compound, space group, theory, ρ_calc [g/cm^3], energy relative to competing phases [meV per atom], E_coh [eV atom⁻¹], DOS(EF) [per eV per atom]
Cu2NiAlSe4, I-4, DFT-r2SCAN, 5.26, 37, 3.75, 0.26